Calculated properties

## Na10CuAgAs4 [P2/m]
HSE06 hybrid DFT results
remark: doubtful: it includes the strain energy of another functional's geometry
Na5AgAs2–Na5CuAs2 mixing energy (R-3m endmembers as reference): 1.421 meV/atom